Simulation summary

Compound; Symmetry; Case; Method; Poisson's ratio (Hill average); Longitudinal speed of sound in a polycrystal [km/s]; Transverse speed of sound in a polycrystal [km/s]; Elastic Debye temperature [K]
lithium zinc arsenide (LiZnAs); F-43m, no. 216; in the LiZnP lattice; DFT-PBEsol; 0.269; 5.596; 3.148; 421.7